Relaxed structures from a DFT study of N on C's site at the Si core of the basal 90° Shockley partial in SiC (P63mc)

They can include metastable forms and reference structures, such as a clean host or a free molecule. Learned potentials proposed many of the starting structures, and made any amorphous part.

The defect in the dipole's cell (C447NSi448, charge +1), relaxed in r2SCAN:
896
Lattice="19.5304 -20.1947 -1.4829 17.7455 20.1947 1.5496 0 0 12.3107" pbc="T T T"
C 7.011 -2.98 -0.084
Si 5.333 -2.254 -0.104
C 19.103 -17.969 -0.035
Si 20.904 -17.344 -0.036
C 20.983 -15.451 -0.011
C 15.687 -15.428 -0.014
Si 17.464 -14.801 -0.009
Si 22.777 -14.826 -0.004
C 17.498 -12.909 0.013
C 22.814 -12.92 0.022
Si 15.736 -12.275 0.014
Si 21.042 -12.285 0.02
Si 26.389 -12.314 0.046
C 10.429 -10.418 0.024
C 15.735 -10.398 0.033
C 21.052 -10.39 0.04
Si 13.962 -9.778 0.033
Si 19.272 -9.759 0.041
Si 24.619 -9.747 0.049
C 8.648 -7.953 0.006
Si 10.42 -7.357 0.038
C 31.811 -5.309 0.028
Si 6.935 -4.853 -0.033
Si 28.18 -4.577 0.038
C 33.732 -2.808 -0.007
C 28.176 -2.565 0.008
Si 31.97 -2.154 -0.031
C 26.399 -10.394 0.052
C 13.941 -7.901 0.052
C 19.25 -7.863 0.061
C 24.617 -7.827 0.064
C 29.973 -7.821 0.051
Si 15.695 -7.258 0.061
Si 21.021 -7.231 0.066
Si 26.399 -7.177 0.065
C 10.412 -5.508 0.062
C 15.644 -5.375 0.086
C 20.968 -5.338 0.088
C 26.385 -5.247 0.08
Si 12.138 -4.819 0.085
Si 17.391 -4.727 0.091
Si 22.735 -4.693 0.094
C 12.084 -2.934 0.133
C 17.277 -2.835 0.115
C 22.62 -2.799 0.124
Si 15.48 -2.219 0.125
Si 20.789 -2.187 0.119
Si 26.208 -2.074 0.129
C 20.576 -0.303 0.139
Si 18.767 0.323 0.129
Si 10.32 -2.407 0.157
C 15.255 -0.333 0.153
Si 13.427 0.279 0.198
Si 24.026 0.371 0.19
C 25.816 -0.225 0.285
C 9.896 -0.573 0.453
C 8.309 -0.558 1.101
N 29.664 -0.184 1.329
C 4.436 -2.876 1.447
Si 7.89 -2.392 1.442
C 2.93 -0.318 1.411
Si 4.76 0.293 1.364
Si 31.449 0.396 1.434
C 4.938 2.184 1.429
Si 6.779 2.768 1.438
Si 18.249 -17.331 1.506
C 23.657 -15.47 1.531
C 18.328 -15.441 1.527
Si 14.834 -14.776 1.529
Si 20.112 -14.811 1.531
C 14.856 -12.896 1.549
Si 7.767 -7.351 1.538
C 7.779 -5.495 1.521
C 30.991 -2.735 1.529
Si 2.714 -2.214 1.45
Si 34.672 -2.185 1.525
Si 29.209 -2.081 1.509
C 34.876 -0.291 1.488
Si 36.686 0.335 1.499
C 31.581 2.267 1.501
Si 33.368 2.883 1.513
Si 28.162 3.024 1.526
C 6.82 4.678 1.494
C 28.181 4.864 1.542
Si 29.949 5.452 1.539
Si 10.43 10.438 1.543
C 15.8 12.311 1.53
C 21.1 12.283 1.534
Si 17.586 12.931 1.527
Si 22.872 12.887 1.535
Si 12.242 12.976 1.529
C 17.644 14.825 1.505
C 22.908 14.763 1.511
Si 14.101 15.484 1.503
Si 19.436 15.451 1.5
C 19.553 17.349 1.469
Si 17.812 17.995 1.469
C 20.151 -12.912 1.555
C 25.488 -12.944 1.577
Si 13.092 -12.271 1.551
Si 18.383 -12.282 1.556
Si 23.712 -12.294 1.567
C 13.088 -10.407 1.568
C 18.388 -10.394 1.575
C 23.725 -10.387 1.583
Si 11.313 -9.806 1.566
Si 16.613 -9.764 1.576
Si 21.942 -9.754 1.583
Si 27.291 -9.747 1.594
C 11.302 -7.946 1.577
C 16.588 -7.875 1.596
C 21.928 -7.849 1.602
C 27.296 -7.815 1.601
Si 13.053 -7.298 1.593
Si 18.351 -7.242 1.603
Si 23.706 -7.209 1.607
Si 29.08 -7.174 1.589
C 13.018 -5.425 1.62
C 18.294 -5.355 1.625
C 23.666 -5.308 1.627
C 29.093 -5.229 1.576
Si 9.542 -4.917 1.602
Si 14.751 -4.752 1.629
Si 20.052 -4.714 1.631
Si 30.923 -4.659 1.563
Si 25.443 -4.644 1.631
C 10.51 2.086 1.648
C 21.249 2.23 1.646
C 26.435 2.384 1.636
Si 12.304 2.769 1.647
Si 17.7 2.838 1.64
Si 22.984 2.879 1.644
C 12.237 4.673 1.604
C 17.615 4.727 1.611
C 22.922 4.76 1.61
Si 8.627 5.288 1.561
Si 14.02 5.332 1.603
Si 19.378 5.366 1.607
Si 24.662 5.431 1.595
C 8.636 7.221 1.555
C 13.992 7.241 1.579
C 19.34 7.258 1.583
C 24.644 7.299 1.577
C 29.955 7.317 1.559
Si 12.204 7.865 1.57
Si 17.558 7.88 1.579
Si 22.868 7.894 1.579
Si 28.18 7.921 1.563
C 12.206 9.781 1.551
C 17.55 9.772 1.557
C 22.857 9.765 1.562
Si 15.777 10.407 1.551
Si 21.089 10.397 1.556
Si 26.397 10.38 1.566
C 9.557 -3.087 1.667
C 14.651 -2.859 1.662
C 19.933 -2.821 1.655
C 25.351 -2.743 1.668
Si 12.867 -2.26 1.682
Si 18.123 -2.201 1.655
Si 23.48 -2.156 1.668
C 17.92 -0.316 1.67
C 23.219 -0.278 1.722
Si 16.105 0.309 1.683
Si 21.414 0.34 1.683
C 15.938 2.202 1.65
C 12.577 -0.377 1.764
Si 26.623 0.538 1.837
Si 10.705 0.186 1.892
Si 7.492 0.207 2.747
Si 28.836 0.54 2.796
C 5.619 -0.36 2.875
C 19.103 -17.97 3.042
Si 20.903 -17.344 3.042
Si 6.935 -4.853 3.045
C 7.011 -2.98 2.994
Si 5.333 -2.254 2.974
C 32.23 -0.263 2.978
Si 2.074 0.322 2.958
Si 34.044 0.353 3.023
C 7.685 2.106 2.967
C 2.24 2.213 2.981
C 34.205 2.239 3.049
C 29.012 2.372 3.032
Si 4.057 2.827 2.976
Si 5.931 5.333 3.034
C 14.976 14.843 3.045
C 20.289 14.807 3.044
Si 22.071 15.422 3.041
Si 16.781 15.465 3.04
C 16.894 17.364 3.014
C 20.983 -15.451 3.066
C 15.689 -15.425 3.063
Si 17.465 -14.8 3.069
Si 22.777 -14.826 3.073
C 17.499 -12.908 3.09
C 22.814 -12.92 3.1
Si 15.737 -12.275 3.092
Si 21.042 -12.285 3.098
Si 26.389 -12.314 3.123
C 10.429 -10.417 3.102
C 15.735 -10.397 3.111
C 21.052 -10.39 3.117
C 26.399 -10.394 3.129
Si 13.962 -9.778 3.111
Si 19.272 -9.759 3.118
Si 24.619 -9.747 3.127
C 8.648 -7.953 3.083
C 13.94 -7.901 3.129
C 19.25 -7.863 3.138
C 24.616 -7.828 3.142
C 29.973 -7.821 3.129
Si 10.42 -7.357 3.116
Si 15.695 -7.258 3.138
Si 21.021 -7.231 3.144
Si 26.399 -7.178 3.144
C 10.412 -5.508 3.14
C 31.812 -5.309 3.103
Si 28.18 -4.582 3.113
C 33.734 -2.809 3.069
C 28.179 -2.585 3.075
Si 31.972 -2.152 3.063
Si 9.545 2.693 3.139
Si 30.771 2.945 3.051
C 9.528 4.628 3.118
C 14.936 4.711 3.149
C 25.547 4.829 3.134
C 30.811 4.811 3.072
Si 11.32 5.297 3.133
Si 16.709 5.354 3.145
Si 22.03 5.382 3.145
Si 27.3 5.466 3.091
C 11.31 7.222 3.111
C 16.671 7.253 3.121
C 21.996 7.267 3.122
C 27.296 7.324 3.1
Si 9.531 7.866 3.095
Si 14.884 7.873 3.115
Si 20.219 7.884 3.119
Si 25.52 7.912 3.112
C 9.537 9.792 3.083
C 14.882 9.774 3.093
C 20.208 9.767 3.098
C 25.512 9.771 3.106
Si 13.105 10.417 3.087
Si 18.438 10.403 3.092
Si 23.738 10.386 3.099
C 13.126 12.332 3.069
C 18.458 12.3 3.07
C 23.74 12.258 3.079
Si 14.922 12.944 3.065
Si 20.235 12.918 3.068
C 15.644 -5.375 3.163
C 20.968 -5.338 3.165
C 26.386 -5.25 3.157
Si 12.138 -4.819 3.163
Si 17.391 -4.727 3.168
Si 22.735 -4.693 3.172
C 12.083 -2.934 3.21
C 17.276 -2.835 3.193
C 22.62 -2.799 3.202
Si 10.32 -2.407 3.235
Si 15.48 -2.219 3.203
Si 20.789 -2.187 3.197
Si 26.223 -2.071 3.206
C 15.255 -0.334 3.23
C 20.576 -0.304 3.216
Si 18.768 0.323 3.207
C 13.245 2.171 3.199
C 18.606 2.215 3.183
C 23.869 2.261 3.188
Si 15.019 2.818 3.184
Si 20.356 2.852 3.18
Si 25.569 2.97 3.175
C 20.276 4.738 3.151
Si 13.426 0.279 3.276
Si 24.055 0.375 3.268
C 25.873 -0.209 3.363
C 9.896 -0.573 3.53
C 8.309 -0.558 4.178
C 29.622 -0.198 4.359
Si 4.76 0.293 4.442
C 4.436 -2.876 4.525
Si 7.89 -2.392 4.52
Si 2.714 -2.214 4.528
C 2.93 -0.318 4.489
Si 31.415 0.392 4.508
C 4.938 2.184 4.507
Si 6.778 2.768 4.516
C 19.553 17.349 4.546
Si 17.812 17.995 4.547
C 18.005 19.892 4.52
Si 18.248 -17.331 4.584
C 23.657 -15.47 4.608
C 18.328 -15.441 4.604
Si 14.835 -14.775 4.606
Si 20.112 -14.811 4.609
C 14.857 -12.895 4.627
C 20.151 -12.912 4.632
Si 13.092 -12.271 4.629
Si 18.383 -12.282 4.633
Si 23.712 -12.294 4.645
C 13.088 -10.407 4.646
Si 11.313 -9.807 4.644
Si 7.767 -7.351 4.616
C 7.779 -5.495 4.599
Si 30.926 -4.662 4.643
C 31 -2.758 4.609
Si 34.671 -2.186 4.604
Si 29.214 -2.057 4.584
C 34.876 -0.292 4.566
Si 36.685 0.334 4.577
C 31.588 2.275 4.577
Si 33.365 2.885 4.591
Si 28.166 3.015 4.606
C 6.82 4.677 4.572
C 28.182 4.861 4.615
Si 8.627 5.288 4.639
Si 29.949 5.451 4.618
C 8.636 7.221 4.633
C 29.954 7.317 4.636
Si 12.204 7.865 4.647
Si 28.18 7.921 4.64
C 12.206 9.781 4.628
C 17.55 9.772 4.635
C 22.857 9.765 4.64
Si 10.43 10.438 4.621
Si 15.777 10.407 4.629
Si 21.089 10.397 4.634
Si 26.397 10.38 4.644
C 15.8 12.311 4.607
C 21.1 12.283 4.612
Si 17.586 12.931 4.605
Si 22.872 12.887 4.613
Si 12.242 12.975 4.605
C 17.644 14.825 4.583
C 22.908 14.763 4.589
Si 14.102 15.484 4.58
Si 19.436 15.451 4.578
C 25.488 -12.944 4.654
C 18.388 -10.394 4.653
C 23.725 -10.388 4.661
Si 16.613 -9.764 4.654
Si 21.942 -9.754 4.661
Si 27.291 -9.747 4.672
C 11.302 -7.946 4.655
C 16.587 -7.875 4.674
C 21.928 -7.849 4.679
C 27.296 -7.816 4.679
Si 13.053 -7.298 4.67
Si 18.351 -7.242 4.68
Si 23.706 -7.209 4.684
Si 29.079 -7.172 4.667
C 13.018 -5.425 4.697
C 18.294 -5.355 4.703
C 23.666 -5.308 4.704
C 29.093 -5.231 4.653
Si 9.542 -4.917 4.68
Si 14.751 -4.752 4.707
Si 20.052 -4.714 4.709
Si 25.444 -4.644 4.708
C 9.557 -3.087 4.745
C 14.651 -2.86 4.739
C 19.933 -2.821 4.732
C 25.355 -2.742 4.741
Si 18.123 -2.201 4.733
Si 23.485 -2.157 4.744
C 17.92 -0.316 4.747
C 10.51 2.086 4.726
C 15.938 2.202 4.728
C 21.251 2.229 4.723
C 26.432 2.389 4.716
Si 12.304 2.769 4.725
Si 17.7 2.838 4.718
Si 22.986 2.878 4.722
C 12.237 4.673 4.682
C 17.615 4.727 4.689
C 22.923 4.76 4.687
Si 14.02 5.332 4.681
Si 19.379 5.366 4.685
Si 24.663 5.431 4.673
C 13.992 7.241 4.656
C 19.34 7.258 4.661
C 24.644 7.299 4.655
Si 17.558 7.88 4.656
Si 22.869 7.894 4.657
Si 12.867 -2.26 4.759
C 12.577 -0.377 4.842
C 23.23 -0.278 4.792
Si 16.105 0.309 4.76
Si 21.42 0.339 4.756
Si 10.704 0.186 4.97
Si 26.624 0.548 4.964
Si 7.492 0.207 5.825
Si 28.831 0.549 5.879
C 5.619 -0.36 5.953
Si 2.074 0.322 6.036
C 7.685 2.106 6.045
C 19.103 -17.97 6.12
Si 20.903 -17.345 6.12
C 20.983 -15.451 6.144
C 15.69 -15.425 6.141
Si 17.465 -14.8 6.146
Si 6.935 -4.853 6.123
C 7.011 -2.98 6.071
C 33.735 -2.811 6.148
Si 5.333 -2.254 6.052
Si 31.97 -2.152 6.135
C 32.233 -0.263 6.055
Si 34.037 0.351 6.101
C 2.24 2.213 6.059
C 34.206 2.239 6.126
C 29.013 2.391 6.119
Si 4.057 2.827 6.054
Si 30.77 2.946 6.125
C 30.813 4.815 6.15
Si 5.93 5.333 6.112
C 13.126 12.332 6.146
C 18.458 12.3 6.148
Si 14.921 12.944 6.143
Si 20.235 12.918 6.146
C 14.975 14.842 6.122
C 20.289 14.807 6.122
Si 22.071 15.422 6.119
Si 16.78 15.465 6.118
C 16.894 17.364 6.091
Si 22.777 -14.826 6.151
C 17.499 -12.908 6.168
C 22.814 -12.92 6.177
Si 15.737 -12.275 6.169
Si 21.042 -12.286 6.176
Si 26.389 -12.314 6.201
C 10.429 -10.419 6.18
C 15.735 -10.397 6.188
C 21.052 -10.39 6.195
C 26.399 -10.395 6.207
Si 13.962 -9.779 6.189
Si 19.272 -9.759 6.196
Si 24.619 -9.748 6.204
C 8.648 -7.953 6.161
C 13.94 -7.901 6.207
C 19.25 -7.863 6.216
C 24.615 -7.829 6.22
C 29.973 -7.822 6.207
Si 10.42 -7.357 6.193
Si 15.695 -7.258 6.216
Si 21.021 -7.231 6.221
Si 26.398 -7.178 6.221
C 10.412 -5.508 6.217
C 15.644 -5.375 6.241
C 20.968 -5.338 6.243
C 26.383 -5.254 6.234
C 31.813 -5.316 6.182
Si 12.138 -4.819 6.24
Si 17.391 -4.727 6.246
Si 22.736 -4.693 6.249
Si 28.178 -4.578 6.192
C 28.17 -2.6 6.155
Si 9.545 2.693 6.217
C 9.528 4.628 6.196
C 14.936 4.711 6.226
C 20.277 4.737 6.228
C 25.547 4.83 6.213
Si 11.32 5.297 6.211
Si 16.709 5.354 6.222
Si 22.03 5.382 6.223
Si 27.301 5.464 6.168
C 11.31 7.222 6.188
C 16.671 7.253 6.198
C 21.997 7.267 6.199
C 27.297 7.322 6.177
Si 9.531 7.866 6.172
Si 14.884 7.873 6.192
Si 20.22 7.884 6.196
Si 25.52 7.911 6.19
C 9.537 9.791 6.161
C 14.882 9.774 6.171
C 20.208 9.767 6.176
C 25.512 9.771 6.184
Si 13.105 10.417 6.164
Si 18.438 10.403 6.17
Si 23.738 10.385 6.176
C 23.74 12.258 6.157
C 12.083 -2.934 6.288
C 17.276 -2.835 6.27
C 22.622 -2.798 6.278
Si 10.32 -2.407 6.312
Si 15.48 -2.219 6.28
Si 20.791 -2.187 6.273
Si 26.224 -2.076 6.286
C 15.255 -0.334 6.308
C 20.579 -0.303 6.291
Si 18.769 0.323 6.283
Si 24.046 0.371 6.349
C 13.245 2.171 6.277
C 18.606 2.215 6.26
C 23.869 2.259 6.268
Si 15.019 2.819 6.261
Si 20.356 2.852 6.257
Si 25.569 2.972 6.253
Si 13.427 0.279 6.354
C 25.844 -0.221 6.454
C 9.896 -0.573 6.608
C 8.309 -0.558 7.256
C 29.62 -0.197 7.461
Si 4.759 0.293 7.52
C 4.436 -2.876 7.603
Si 7.89 -2.391 7.597
Si 2.713 -2.214 7.606
C 2.929 -0.318 7.567
C 34.876 -0.291 7.644
Si 31.411 0.389 7.581
C 4.937 2.184 7.584
Si 6.778 2.768 7.593
C 6.82 4.677 7.649
C 19.553 17.349 7.624
Si 17.812 17.995 7.625
C 18.004 19.892 7.598
Si 18.247 -17.331 7.661
C 23.656 -15.47 7.686
C 18.328 -15.441 7.682
Si 14.835 -14.775 7.683
Si 20.112 -14.811 7.687
C 14.857 -12.895 7.705
C 20.151 -12.912 7.71
C 25.488 -12.944 7.732
Si 13.092 -12.271 7.707
Si 18.383 -12.282 7.711
Si 23.712 -12.294 7.722
C 13.088 -10.407 7.724
C 18.388 -10.394 7.731
C 23.725 -10.388 7.739
Si 11.313 -9.807 7.721
Si 16.613 -9.764 7.732
Si 21.941 -9.754 7.739
Si 27.291 -9.747 7.749
C 11.302 -7.946 7.732
Si 7.767 -7.351 7.694
Si 13.053 -7.298 7.748
Si 29.079 -7.172 7.745
C 7.779 -5.495 7.677
C 29.092 -5.233 7.732
Si 30.925 -4.662 7.718
C 30.998 -2.759 7.685
Si 34.671 -2.186 7.68
Si 29.209 -2.054 7.655
Si 36.684 0.334 7.655
C 31.588 2.274 7.654
Si 33.363 2.884 7.667
Si 28.168 3.02 7.681
C 28.181 4.865 7.697
Si 8.627 5.288 7.716
Si 29.95 5.452 7.694
C 8.636 7.221 7.71
C 13.992 7.241 7.734
C 19.34 7.258 7.738
C 24.645 7.299 7.733
C 29.955 7.318 7.714
Si 12.204 7.865 7.725
Si 17.558 7.88 7.734
Si 22.869 7.894 7.735
Si 28.18 7.92 7.718
C 12.206 9.781 7.706
C 17.55 9.772 7.712
C 22.857 9.765 7.718
Si 10.43 10.438 7.699
Si 15.777 10.407 7.706
Si 21.089 10.396 7.711
Si 26.397 10.379 7.721
C 15.8 12.311 7.685
C 21.1 12.283 7.689
Si 17.585 12.931 7.683
Si 22.872 12.886 7.69
Si 12.242 12.974 7.684
C 17.644 14.825 7.661
C 22.908 14.763 7.666
Si 14.101 15.484 7.658
Si 19.436 15.451 7.656
C 16.588 -7.875 7.752
C 21.928 -7.85 7.757
C 27.296 -7.816 7.756
Si 18.351 -7.242 7.758
Si 23.705 -7.21 7.762
C 13.018 -5.425 7.775
C 18.294 -5.355 7.78
C 23.665 -5.31 7.782
Si 9.542 -4.917 7.758
Si 14.751 -4.752 7.785
Si 20.052 -4.714 7.786
Si 25.443 -4.647 7.784
C 9.557 -3.087 7.822
C 14.651 -2.86 7.817
C 19.934 -2.821 7.809
C 25.351 -2.746 7.82
Si 12.867 -2.26 7.837
Si 18.123 -2.201 7.81
Si 23.483 -2.158 7.822
C 17.92 -0.316 7.823
Si 16.105 0.309 7.837
Si 21.415 0.339 7.835
C 10.51 2.086 7.804
C 15.938 2.202 7.805
C 21.25 2.229 7.801
C 26.434 2.387 7.793
Si 12.304 2.769 7.803
Si 17.7 2.838 7.795
Si 22.986 2.878 7.8
C 12.237 4.673 7.76
C 17.615 4.727 7.766
C 22.923 4.76 7.766
Si 14.02 5.332 7.759
Si 19.379 5.366 7.762
Si 24.664 5.43 7.752
C 12.577 -0.377 7.919
C 23.219 -0.279 7.872
Si 10.705 0.186 8.047
Si 26.62 0.544 8.037
Si 7.492 0.207 8.902
C 5.619 -0.36 9.03
Si 28.825 0.55 8.965
C 7.011 -2.98 9.149
Si 5.333 -2.254 9.129
C 32.231 -0.263 9.136
Si 2.073 0.322 9.114
C 7.685 2.106 9.123
C 2.24 2.213 9.137
Si 4.056 2.827 9.131
C 19.102 -17.97 9.198
Si 20.903 -17.345 9.197
C 20.983 -15.451 9.222
C 15.689 -15.425 9.218
Si 17.465 -14.8 9.224
Si 22.777 -14.826 9.229
C 17.499 -12.908 9.246
Si 15.737 -12.275 9.247
C 8.648 -7.953 9.239
Si 6.935 -4.853 9.2
C 33.734 -2.811 9.225
C 28.169 -2.599 9.236
Si 31.97 -2.151 9.207
Si 34.035 0.351 9.177
C 34.205 2.239 9.203
C 29.013 2.391 9.199
Si 30.771 2.946 9.198
C 30.814 4.815 9.228
Si 5.93 5.333 9.189
Si 27.302 5.462 9.248
C 9.537 9.791 9.238
C 14.882 9.774 9.249
Si 13.105 10.417 9.242
Si 18.438 10.403 9.248
C 13.126 12.33 9.225
C 18.458 12.3 9.225
C 23.74 12.258 9.235
Si 14.921 12.944 9.221
Si 20.235 12.918 9.224
C 14.976 14.842 9.2
C 20.289 14.807 9.2
Si 22.071 15.422 9.196
Si 16.78 15.465 9.196
C 16.894 17.363 9.169
C 22.814 -12.92 9.255
Si 21.042 -12.286 9.253
Si 26.389 -12.314 9.279
C 10.429 -10.418 9.257
C 15.735 -10.397 9.266
C 21.051 -10.39 9.273
C 26.399 -10.394 9.285
Si 13.963 -9.778 9.266
Si 19.272 -9.76 9.274
Si 24.619 -9.748 9.282
C 13.941 -7.901 9.285
C 19.25 -7.863 9.294
C 24.615 -7.829 9.297
C 29.972 -7.821 9.285
Si 10.42 -7.357 9.271
Si 15.695 -7.258 9.294
Si 21.021 -7.231 9.299
Si 26.398 -7.178 9.298
C 10.412 -5.508 9.295
C 15.644 -5.375 9.319
C 20.967 -5.339 9.32
C 26.383 -5.254 9.312
C 31.812 -5.315 9.26
Si 12.138 -4.819 9.318
Si 17.391 -4.727 9.324
Si 22.735 -4.694 9.327
Si 28.177 -4.577 9.268
C 17.277 -2.835 9.348
C 18.605 2.215 9.338
C 23.869 2.259 9.346
Si 9.545 2.693 9.294
Si 15.019 2.818 9.339
Si 20.355 2.852 9.334
Si 25.57 2.968 9.329
C 9.528 4.628 9.274
C 14.936 4.711 9.304
C 20.276 4.738 9.306
C 25.548 4.827 9.293
Si 11.32 5.297 9.288
Si 16.709 5.354 9.3
Si 22.029 5.382 9.3
C 11.31 7.222 9.266
C 16.671 7.253 9.276
C 21.996 7.267 9.277
C 27.297 7.32 9.257
Si 9.531 7.866 9.25
Si 14.885 7.873 9.27
Si 20.219 7.884 9.274
Si 25.521 7.911 9.268
C 20.208 9.767 9.254
C 25.512 9.77 9.261
Si 23.738 10.385 9.254
C 12.084 -2.934 9.366
C 22.619 -2.799 9.356
Si 10.32 -2.407 9.39
Si 15.48 -2.219 9.358
Si 20.789 -2.187 9.351
Si 26.221 -2.079 9.362
C 15.255 -0.333 9.385
C 20.574 -0.304 9.369
Si 13.427 0.279 9.431
Si 18.766 0.323 9.361
Si 24.038 0.37 9.426
C 13.245 2.171 9.354
C 25.838 -0.224 9.529
C 9.896 -0.573 9.686
C 8.309 -0.558 10.334
C 2.93 -0.318 10.644
C 29.618 -0.193 10.569
Si 4.76 0.293 10.597
Si 18.248 -17.331 10.739
C 4.436 -2.876 10.68
Si 7.89 -2.392 10.675
Si 2.714 -2.214 10.683
Si 29.211 -2.054 10.729
C 34.87 -0.291 10.724
Si 36.683 0.334 10.734
Si 31.411 0.394 10.655
C 4.938 2.184 10.662
C 31.588 2.275 10.731
Si 6.778 2.768 10.671
Si 33.365 2.885 10.743
C 6.82 4.677 10.727
C 17.644 14.825 10.738
C 22.908 14.763 10.744
Si 14.1 15.484 10.735
Si 19.436 15.451 10.733
C 19.553 17.349 10.702
Si 17.811 17.995 10.702
C 18.002 19.892 10.677
C 23.657 -15.47 10.764
C 18.327 -15.441 10.76
Si 14.835 -14.776 10.76
Si 20.112 -14.811 10.764
C 14.856 -12.896 10.782
C 20.15 -12.913 10.788
C 25.488 -12.944 10.81
Si 13.092 -12.271 10.784
Si 18.383 -12.282 10.789
Si 23.712 -12.294 10.8
C 13.088 -10.407 10.801
C 18.388 -10.394 10.808
C 23.725 -10.387 10.817
Si 11.313 -9.807 10.799
Si 16.613 -9.764 10.809
Si 21.941 -9.754 10.816
Si 27.291 -9.747 10.827
C 11.302 -7.946 10.81
C 16.588 -7.875 10.83
C 21.928 -7.85 10.835
C 27.296 -7.815 10.834
Si 7.767 -7.351 10.771
Si 13.053 -7.298 10.826
Si 18.351 -7.242 10.836
Si 23.705 -7.21 10.839
Si 29.078 -7.171 10.823
C 7.779 -5.495 10.754
C 29.091 -5.227 10.811
Si 9.542 -4.917 10.835
Si 30.925 -4.66 10.794
C 30.998 -2.756 10.76
Si 34.67 -2.186 10.756
Si 28.17 3.012 10.759
C 12.237 4.673 10.837
C 17.615 4.727 10.844
C 22.921 4.76 10.843
C 28.183 4.857 10.78
Si 8.627 5.288 10.794
Si 14.02 5.332 10.836
Si 19.378 5.366 10.84
Si 24.662 5.43 10.829
Si 29.951 5.45 10.772
C 8.636 7.221 10.788
C 13.992 7.241 10.812
C 19.34 7.258 10.816
C 24.644 7.298 10.811
C 29.955 7.316 10.793
Si 12.204 7.865 10.803
Si 17.558 7.88 10.811
Si 22.869 7.894 10.812
Si 28.18 7.921 10.796
C 12.206 9.781 10.784
C 17.55 9.772 10.79
C 22.857 9.765 10.795
Si 10.429 10.439 10.777
Si 15.777 10.407 10.784
Si 21.089 10.397 10.789
Si 26.397 10.38 10.799
C 15.8 12.311 10.763
C 21.1 12.283 10.767
Si 17.585 12.931 10.76
Si 22.872 12.886 10.768
Si 12.242 12.974 10.761
C 13.018 -5.425 10.853
C 18.294 -5.355 10.858
C 23.665 -5.309 10.86
Si 14.751 -4.752 10.862
Si 20.052 -4.714 10.864
Si 25.442 -4.647 10.861
C 9.557 -3.087 10.9
C 14.651 -2.859 10.894
C 19.933 -2.821 10.887
C 25.35 -2.747 10.898
Si 12.867 -2.26 10.914
Si 18.123 -2.201 10.888
Si 23.479 -2.157 10.899
C 17.92 -0.316 10.902
C 23.211 -0.28 10.948
Si 16.105 0.309 10.915
Si 21.41 0.339 10.912
C 10.51 2.086 10.881
C 15.938 2.202 10.883
C 21.248 2.23 10.878
C 26.437 2.378 10.873
Si 12.304 2.769 10.88
Si 17.7 2.838 10.873
Si 22.983 2.878 10.877
C 12.577 -0.377 10.997
Si 10.705 0.186 11.125
Si 26.598 0.535 11.111
Si 7.492 0.207 11.98
C 5.619 -0.36 12.108
Si 28.817 0.55 12.05
C 32.214 -0.263 12.218
Si 2.074 0.322 12.191
C 7.685 2.106 12.2
C 2.24 2.213 12.214
Si 4.057 2.827 12.209
C 16.893 17.364 12.248
Si 34.037 0.353 12.258
C 34.203 2.24 12.282
C 29.019 2.373 12.292
Si 30.775 2.945 12.276
C 30.813 4.811 12.307
Si 5.931 5.333 12.267
Si 27.3 5.465 12.325
C 11.31 7.222 12.344
C 27.296 7.323 12.333
Si 9.531 7.866 12.328
Si 14.884 7.873 12.348
Si 25.52 7.912 12.345
C 9.537 9.791 12.316
C 14.882 9.774 12.326
C 20.208 9.767 12.331
C 25.512 9.771 12.339
Si 13.105 10.417 12.32
Si 18.438 10.403 12.325
Si 23.738 10.385 12.332
C 13.126 12.332 12.304
C 18.458 12.3 12.303
C 23.74 12.258 12.312
Si 14.921 12.944 12.299
Si 20.235 12.918 12.301
C 14.975 14.843 12.278
C 20.289 14.807 12.277
Si 22.071 15.422 12.274
Si 16.78 15.465 12.273
C 13.245 2.171 12.432
C 18.605 2.215 12.416
C 23.866 2.26 12.422
Si 9.545 2.693 12.372
Si 15.019 2.819 12.417
Si 20.355 2.852 12.412
Si 25.568 2.969 12.407
C 9.528 4.628 12.351
C 14.936 4.711 12.382
C 20.276 4.738 12.384
C 25.547 4.827 12.368
Si 11.32 5.297 12.366
Si 16.709 5.354 12.378
Si 22.029 5.383 12.378
C 16.671 7.253 12.354
C 21.996 7.267 12.355
Si 20.219 7.884 12.352
C 18.004 19.892 13.754
